Calculated properties

[r2SCAN meta-GGA] In2Ga2PSb3 in P3m1, #156, at 4 GPa: average volume per atom = 27.8 Å3/atom
[HSE06 hybrid DFT] Fe6PtPdNi2 in P4mm, #99, -4.5% biaxial strain in the (001) plane: computed energy gap = 0.00 eV
[SevenNet-l3i5 (machine-learned potential)] CaPb2O5 in C2/c: average volume per atom = 16.2 Å3/atom
[rev-vdW-DF2] SrClI in C2/m, #12: shear modulus (VRH average) = 8.28 GPa, aggregate Young's modulus Y (VRH) = 22.02 GPa, isotropic Poisson ratio (VRH) = 0.330
[rSCAN] MgSnS2 in Pmmm (remark: doubtful: it includes the strain energy of another functional's geometry): enthalpy of formation = -0.96 eV per atom
[MACE-MPA-0 (machine-learned potential)] Bi3O4I in P4/mmm: shear modulus (VRH average) = 22.19 GPa, aggregate Young's modulus Y (VRH) = 58.86 GPa, elastic stiffness coefficient c11 = 122.7 GPa, elastic stiffness coefficient c12 = 66.44 GPa, elastic stiffness coefficient c13 = 26.22 GPa, elastic stiffness coefficient c33 = 66.72 GPa
[r2SCAN meta-GGA] NbTiCSi in R3m, #160: near-Fermi-level density of states (DOS, window half-width ≈ 0.2 eV) = 0.581 states/eV per atom, Fermi-surface average of vF = 4.356 10⁵ m/s
[HSE06 hybrid DFT] Ba2CuInO3S in P4/nmm: ρ = 6.225 g/cm³, nearest-neighbor distance averaged over all atoms = 2.325 Å, a-axis length = 4.173 Å, c = 16.34 Å, mean radius of the first coordination shell around the barium site = 2.677 Å
[r2SCAN meta-GGA] GdAsSO2 in Cm, #8 (remark: doubtful: it includes the strain energy of another functional's geometry): enthalpy of formation = -2.00 eV per atom
[PET-OMat-S (machine-learned potential)] CuBeSe2 in I-42d: enthalpy of formation = -0.41 eV per atom
[HSE06 hybrid DFT] MoIr3Si5 in P3m1: enthalpy of formation = -0.56 eV per atom
[MACE-MPA-0 (machine-learned potential)] CdIn2O4 in P-42m: enthalpy of formation = -1.37 eV per atom